{"compound": "rock-salt SrSe", "space_group": "Fm-3m", "measured": "cohesive energy 191 kcal/mol (298 K)", "method": "diffusion Monte Carlo on cohesion (with LDA's fixed nodes)", "cohesive energy E_coh from diffusion quantum Monte Carlo [eV atom⁻¹]": 4.49}
{"compound": "SrS3", "space_group": "Aea2", "method": "diffusion Monte Carlo on cohesion (with LDA's fixed nodes)", "cohesive energy E_coh from diffusion quantum Monte Carlo [eV atom⁻¹]": 3.79}
{"compound": "Rb2Ba2O3", "space_group": "R-3m", "method": "diffusion Monte Carlo on cohesion (with LDA's fixed nodes)", "cohesive energy E_coh from diffusion quantum Monte Carlo [eV atom⁻¹]": 3.89}
{"compound": "Ba2CaI6", "space_group": "P21/c", "method": "diffusion Monte Carlo on cohesion (with LDA's fixed nodes)", "cohesive energy E_coh from diffusion quantum Monte Carlo [eV atom⁻¹]": 3.52}
{"compound": "CsS4", "space_group": "Pbcm", "method": "diffusion Monte Carlo on cohesion (with LDA's fixed nodes)", "cohesive energy E_coh from diffusion quantum Monte Carlo [eV atom⁻¹]": 2.929}
{"compound": "BaSeF", "space_group": "C2/m", "method": "diffusion Monte Carlo on cohesion (with LDA's fixed nodes)", "cohesive energy E_coh from diffusion quantum Monte Carlo [eV atom⁻¹]": 4.70}
{"compound": "BaSiF6", "space_group": "R-3m", "method": "diffusion Monte Carlo on cohesion (with LDA's fixed nodes)", "cohesive energy E_coh from diffusion quantum Monte Carlo [eV atom⁻¹]": 5.39}
{"compound": "Na2Sr(SO4)2", "space_group": "R-3m", "method": "diffusion Monte Carlo on cohesion (with LDA's fixed nodes)", "cohesive energy E_coh from diffusion quantum Monte Carlo [eV atom⁻¹]": 4.60}
{"compound": "layered antiperovskite Li7O2Br3", "space_group": "I4/mmm", "method": "diffusion Monte Carlo on cohesion (with LDA's fixed nodes)", "cohesive energy E_coh from diffusion quantum Monte Carlo [eV atom⁻¹]": 3.65}
{"compound": "Sr6P3N", "space_group": "Ia-3", "method": "diffusion Monte Carlo on cohesion (with LDA's fixed nodes)", "cohesive energy E_coh from diffusion quantum Monte Carlo [eV atom⁻¹]": 3.46}
{"compound": "AsSCl", "space_group": "P21/c", "method": "diffusion Monte Carlo on cohesion (with LDA's fixed nodes)", "cohesive energy E_coh from diffusion quantum Monte Carlo [eV atom⁻¹]": 2.85}
{"compound": "CaMgAsF", "space_group": "P4/nmm", "method": "diffusion Monte Carlo on cohesion (with LDA's fixed nodes)", "cohesive energy E_coh from diffusion quantum Monte Carlo [eV atom⁻¹]": 4.01}